Calculated properties

| crystal | space group | system | functional | result |
|---|---|---|---|---|
| chalcopyrite magnesium germanium diarsenide | - | - | a model fitted to full electron-phonon transport (PBEsol, on bands fitted to HSE06's) | peak directionally averaged thermoelectric power factor for electrons, predicted by a model fit to full matrix elements 17 μW/(cm K²) |
| La4Bi3Se | No. 13 | (121) face | r2SCAN+rVV10 | work function φ 3.3 eV |
| Ti2V | I4/mmm | - | PBEsol | K0 131 GPa |
| stannite-type CZGS | - | - | r2SCAN | net magnetic moment μ 0.0 μ_B/atom |
| Mg2CdSeS2 | No. 36 | - | r2SCAN | lattice thermal conductivity along the a axis at 300 K from the Boltzmann transport equation with r2SCAN 5.91 W/(m·K); κph(300 K) parallel to b from the Peierls–Boltzmann equation at the r²SCAN level 6.62 W/(m·K); κL along c at 300 K (r2SCAN-BTE) 8.08 W/(m·K); cutoff MFP giving half of the total lattice thermal conductivity at 300 K by the BTE with the r2SCAN meta-GGA 152.4 nm; isotropic average of the lattice thermal conductivity tensor at 300 K without isotopic disorder (phonon Boltzmann equation, r2SCAN meta-GGA) 7.04 W/(m·K); four-phonon contribution to the total scattering rate of heat-carrying phonons at 300 K (BTE, r2SCAN) 12.0 % |
| AgCdAlTe3 | Cm | - | at 0 K, r2SCAN | maximum rij^S 7.77 pm/V; maximum clamped n³r/ε (ε along the applied field) 16.34 pm/V; clamped (n³r)_max 167.1 pm/V |
| BaCuGe | No. 187 | - | r2SCAN | G-modulus 20 GPa; modulus of elasticity 53 GPa |
| GdAg4Cd | No. 216 | (211) face | r2SCAN | surface energy per unit area 1.1 J/m2 |